Computed values

formula; symmetry; case; theory; remark; result
Ru(0001) with 1 ML of H in fcc sites; -; "C atom (in C4H10AlO; bonded to 3 H and Al) of reacted AlMe2(OiPr) (split into C4H10AlO (on Ru) and CH4 (with H from the slab, with no bond to the surface)), coverage 0.99 per nm²"; PBEsol ΔSCF on r²SCAN+rVV10 geometries; "not checked against measurements; other products may be lower"; C 1s XPS chemical shift from C bound to 3 H and one Al in gas-phase (CH3)2AlOCH(CH3)2, with the work function of the surface before adsorption added -1.28 eV
amorphous SiBCN with 8 at.% H (Si28B24N54C8H10 model); -; reaction B-C + H2O → B-OH + H-C of one molecule with one B-C bond, at one 1.61 Å bond picked as typical, with the attacked B bonded to 2 N and 1 C, and the leaving C to 1 B and 3 Si at angles of 102°, 110° and 132° to the bond, at the transition state; r²SCAN+rVV10; "the glass is a bond-switching model; other bonds change too; a higher saddle may lie on the way"; "imaginary frequency ν‡ with the rest of the glass network frozen 837 1/cm; d(B–C) between the attacked and leaving atoms 2.71 Å; distance of the molecule's oxygen atom from the attacked boron atom 1.39 Å; interatomic distance between the reacting molecule's O and the migrating H 1.16 Å; C(leaving)–H(transferred) distance 1.49 Å"
hydroxylated α-Al2O3(1-102), with 4.1 terminal OH and 4.1 bridging OH per nm²; -; "band of the bend of OH bonded to three Al (the lower in wavenumber of 2 such; 5 modes per cell), 1.2 nm² cell"; GGA-PBEsol; such values missed their lab check in r2SCAN+rVV10; intensity-weighted mean harmonic frequency 1152 1/cm
chlorinated monoclinic HfO2(-111) surface with 2.3 terminal and 6.9 bridging Cl atoms per nm²; -; reaction Cl* + SiMe3(NMe2) → NMe2* + SiMe3Cl (SiMe3(NMe2) = (dimethylamino)trimethylsilane), 1.31 nm² cell, gas at 10 Pa; transition-state theory on optB88-vdW//r²SCAN+rVV10; "r2SCAN+rVV10 missed its lab check on sticking probabilities; includes the strain of a crowded layer"; "log10 of the net turnover frequency in s⁻¹ at 150 °C, neglecting competing reactions -29.5; log10 of the net turnover frequency in s⁻¹ at 250 °C, neglecting competing reactions -24.6; log10 of the net turnover frequency in s⁻¹ at 350 °C, neglecting competing reactions -21.2; log10 of the net turnover frequency in s⁻¹ at 450 °C, neglecting competing reactions -18.7"
diamond cubic Si; Fd-3m; Fe on Si's site, net spin 3 μB at charge +1 and 4 μB at charge 0; DD-r²SCAN; "the spin is unsure; such barriers missed their lab check, and real ones can be far lower"; hole capture barrier from Marcus theory (initial charge state 0) 0.01 eV
gaseous dmap; -; name: 1-dimethylamino-2-propoxyl radical; ωB97M-V//ωB97X-D3(BJ); not checked against measurements; "vertical ionization potential 8.11 eV; adiabatic ionization energy (AIE) including structural rearrangement of the cation 4.77 eV; vertical electron affinity EA_v 1.55 eV; E(neutral) − E(anion) at the anion's equilibrium geometry 2.06 eV"
V_O near the GeO2/Ge(001) interface; -; 3.5 Å into the amorphous GeO2 from interface 2, at a site bonded to 2 Ge; HISS; "one site in one model; one charge is only metastable; the same calculation in HSE06 missed its lab check"; "E(+2/+1) − E_V, with E_V of Ge -0.42 eV; E(+2/0) − E_V, with E_V of Ge -0.60 eV; E(+1/0) − E_V, with E_V of Ge -0.79 eV; E(0/-1) − E_V, with E_V of Ge 1.21 eV; E(-1/-2) − E_V, with E_V of Ge 1.57 eV"
an isolated pair of neutral Ti and Ba atoms; -; lowest electronic state found; scalar-relativistic r²SCAN; -; "HOMO level at 1.3 Å separation -2.87 eV; HOMO level at 1.4 Å separation -3.12 eV; HOMO level at 1.5 Å separation -2.78 eV; HOMO level at 1.6 Å separation -2.51 eV; HOMO level at 1.8 Å separation -2.29 eV; HOMO level at 2 Å separation -2.81 eV"